Calculated properties

Au2InAl2Sn (#115)
functional: the RPA on formation and cohesion (on r²SCAN's orbitals)
cohesive energy in the random-phase approximation: 3.43 eV per atom

WMnIr2 (P4/mmm)
functional: the RPA on formation and cohesion (on r²SCAN's orbitals)
cohesive energy in the random-phase approximation: 6.70 eV per atom

CsCl-type MnNi
functional: the RPA on formation and cohesion (on r²SCAN's orbitals)
cohesive energy in the random-phase approximation: 3.54 eV per atom

rocksalt SnTe
functional: the RPA on formation and cohesion (on r²SCAN's orbitals)
cohesive energy in the random-phase approximation: 3.04 eV per atom
expt.: cohesive energy = 568 kJ/mol (heats of formation)

TaCo (Pm-3m)
functional: the RPA on formation and cohesion (on r²SCAN's orbitals)
cohesive energy in the random-phase approximation: 6.22 eV per atom

NiAs-type TiSb (P63/mmc)
functional: the RPA on formation and cohesion (on r²SCAN's orbitals)
cohesive energy in the random-phase approximation: 4.22 eV per atom

Zr2CdC (P63/mmc)
functional: the RPA on formation and cohesion (on r²SCAN's orbitals)
cohesive energy in the random-phase approximation: 5.62 eV per atom